Computed values

With HISS, we obtain for H-decorated O vacancy near the interface of amorphous HfO2 on amorphous InGaZnO4 (z = 1.9 Å into amorphous HfO2, with z = 0 at interface 1) (remark: one site in one model; shallow levels aren't counted; the passivant doesn't stay bonded at the defect; includes a wider rearrangement of the stack) a charge state stable throughout the band gap of amorphous InGaZnO4 of 3 e.

With HISS, we obtain for W_Ga point defect close to the interface of amorphous SiO2 on amorphous InGaZnO4 (z = 2.7 Å into amorphous InGaZnO4, with z = 0 at interface 1) (remark: one site in one model; shallow levels aren't counted; includes a wider rearrangement of the stack) a charge state stable throughout the band gap of amorphous InGaZnO4 of 3 e.

With hybrid DFT (HSE06), we obtain for F-decorated O vacancy near the interface of amorphous Al2O3 on amorphous InGaZnO4 (z = 1.4 Å into amorphous Al2O3, with z = 0 at interface 2) (remark: one site in one model; shallow levels aren't counted) a charge state stable throughout the band gap of amorphous InGaZnO4 of 1 e.